Computed values

* Mg₅Hg₃(0001) slab (P6₃/mcm): r2SCAN surface energy σ 0.7 J/m^2
* Ti₂AlGeSi₂(113) slab (Amm2): r2SCAN surface energy σ 1.6 J/m^2
* zirconium diphosphide (ZrP₂) (C2/m), (203̄) surface plane: r2SCAN surface energy σ 1.0 J/m^2
* Mn₂SnN₃(021) slab (Cmc2₁): r2SCAN surface energy σ 1.2 J/m^2